Computed values

compound & case & method & remark & result \\
\hline
amorphous Hf2Si2O5N2 & reaction Hf-N + NH3 → Hf-NH2 + H-N of one molecule with one Hf-N bond, at one 2.38 Å bond picked as typical, with the attacked Hf bonded to 4 O and 2 N, and the leaving N to 2 Si and 2 Hf at angles of 94°, 96° and 141° to the bond, before the molecule comes & r²SCAN+rVV10 & a learned potential made the glass & Bader charge of the attacked Hf 2.60 e; Bader charge of the leaving N -2.18 e \\
gaseous [ZnHEt]2 & - & PBE0-D3(BJ) & - & shortest Zn-H distance (centre to ligand) 1.731 Å; longest Zn-H distance (centre to ligand) 1.761 Å; Zn-C distance (centre to ligand) 1.944 Å; intrinsic atomic orbital charge on the central Zn 1.19 e; Bader charge on the central Zn 0.80 e; distance between the two central atoms 2.441 Å \\
SiN(CH$_{3}$)$_{2}$* dissociation to N(CH$_{3}$)$_{2}$* + Si* at the (321) surface of molybdenum & - & optB88-vdW//rev-vdW-DF2 & the same calculation in rev-vdW-DF2 missed its lab check & activation barrier from the adsorbed reactant 0.42 eV \\
an adatom of Ag on free-standing monolayer phosphorene & - & DFT-HSE06 & such sites, shapes and spins missed their lab check & net spin moment (charge +1) 0.0 μB; distance from the Ag atom to its nearest neighbour, P (charge +1) 2.44 Å; height of the Ag atom above the sheet's outer atomic plane (charge +1) 1.42 Å; Bader charge of the Ag atom (charge +1) 0.38 e; net spin moment (charge 0) 1 μB; distance from the Ag atom to its nearest neighbour, P (charge 0) 2.48 Å \\
a 6-atom Ag cluster on bare MgO(100) & lowest form found, unreacted with the surface & HSE06+D3(BJ)//r²SCAN+rVV10 & the same calculation in r2SCAN+rVV10 missed its lab check & binding energy per atom against isolated adatoms (positive if bound) 1.15 eV; binding energy per atom against free atoms (positive if bound) 1.86 eV; energy to split into adsorbed clusters of 4 and 2 atoms 1.85 eV \\
amorphous InGaZnO$_{4}$ (a-InGaZnO$_{4}$) & O atom (bonded to 2 In, 1 Ga and 1 Zn; 2.86 Å from the defect) at an O vacancy (charge +2; the missing O was bonded to 2 In and 2 Zn; nearest metals Zn at 2.0 Å, In at 2.2 Å, In at 2.5 Å, Zn at 2.6 Å and Ga at 3.1 Å) & DFT-r2SCAN & such values missed their lab check; a learned potential made the glass; includes a lasting rearrangement of the glass & quadrupole coupling C_Q of ¹⁷O -1.34 MHz; field-gradient asymmetry η 0.76 \\
C_ad on free-standing ML 2H-MoSe$_{2}$ & - & rev-vdW-DF2 & the same atoms are lower as another defect; not checked against measurements & formation energy when neutral (from graphite) 5.39 eV \\
the reaction CoH* + H* → Co* + H2* on Co/Si-terminated CoSi(100) & - & optB88-vdW//rev-vdW-DF2 & the same calculation in rev-vdW-DF2 missed its lab check; no saddle was found on the path & energy of the proposed path's top above the separately adsorbed reactants 0.37 eV \\